compound  symmetry  method  remark  enthalpy of formation [eV per atom]
Lu-Cu-Al compound Lu2CuAl3  P3m1  DFT-HSE06  -  -0.47
Cu4Na2K2TeSe3  Cm  DFT-PBEsol  -  -0.58
sodium lithium arsenide (NaLi2As)  R3m  RPA@r2SCAN  -  -0.68
HfCoP  P-6m2  MS-B86bl  -  -0.98
Ge7Sn9  P3m1  N12  -  0.06
RbCsH2I4  I422  LAK  -  -1.02
Ba-Sr-Ag compound BaSrAg4  Immm  DFT-PBEsol  -  -0.24
rubidium barium platinum oxide (Rb2BaPtO4)  I-4m2  DFT-PBEsol  -  -1.44
Hf-Ru-Ir-Al compound HfRuIrAl  F-43m  RPA@r2SCAN  -  -1.00
barium tantalum phosphide (BaTa2P2)  I4/mmm  PET-OMat-S (machine-learned potential)  -  -0.77
LuAlTa2O8  Cmmm  DFT-PBEsol  -  -3.09
Bi2AsS2  C2/m  DFT-PBEsol  -  -0.25
Sc-Ti-W-Zn compound ScTi5W2Zn4  I4/mmm  DFT (LDA)  doubtful: it includes the strain energy of another functional's geometry  -0.16
W-Ir-Pt compound W2IrPt  I4/mmm  OFR2  -  -0.24
hafnium ruthenium cobalt silicide (HfRuCoSi)  F-43m  RPA@PBEsol  doubtful: it includes the strain energy of another functional's geometry  -0.54
Ag2SbOF5  Imm2  DFT-r2SCAN  -  -1.72
Sn5Ge4Si3  P3m1  SCAN+rVV10  -  0.16
cesium gold rhodium chloride (CsAu2RhCl6)  R-3  DFT (LDA)  doubtful: it includes the strain energy of another functional's geometry  -0.77
Y-Ag-Sn compound Y2AgSn  Fm-3m  PET-OMat-S (machine-learned potential)  -  -0.55
Zr2RuGe  P21/m  DFT-PBEsol  -  -0.66
Cu2GaBS4  I-42m  DFT (LDA)  -  -0.57
Ra-Cd-Bi compound RaCd2Bi2  P-3m1  PET-MAD-S 1.6 (machine-learned potential)  -  -0.53
RbLiI2O6  Pm  DFT-r2SCAN  -  -0.98
Pt2ZrSSe5  P3m1  rVV10  -  -0.68